We ran PBEsol on N2 Sc1 Y1 in R3m (in the unit cell of ScInN2) and found that its average nearest-neighbour interatomic distance is 2.078 Å and its average of the 4 shortest interatomic distances from the Y site is 2.175 Å.
When Mo1 P3 Ta1 V1 in P-6 is calculated with PET-OMAD-S (machine-learned potential), the G_VRH is 121.4 GPa, the aggregate Young's modulus Y (VRH) is 302.2 GPa, the C11 is 282.1 GPa, the C12 is 112.3 GPa, the C13 is 155.4 GPa and the C33 is 417.6 GPa.